DFT results

crystal	space group	case	theory	remark	E_strain at 26% compressive strain [meV/atom]	E_strain at 28% compressive strain [meV/atom]	E_strain at 30% compressive strain [meV/atom]
ZnO	P63mc	wurtzite structure, in compression along [2-1-10], other stresses relaxed	r²SCAN	past the first instability in r2SCAN	533.7	669.6	835.9